Within HSE06 on r2SCAN geometries, a Ga atom (bonded to 5 O; 2.92 Å from the defect) at interstitial H (charge -1; as a hydroxyl; nearest metals Ga at 2.4 Å, Zn at 2.7 Å, In at 2.7 Å, Ga at 2.9 Å and Ga at 3.0 Å) in InGaZnO4 in the amorphous phase (remark: such values missed their lab check; a learned potential made the glass; metals trap two of the electrons, and in HSE06 such forms are almost never as stable as charge +1; includes a lasting rearrangement of the glass) is found to have a quadrupole coupling C_Q of ⁷¹Ga of 14.6 MHz.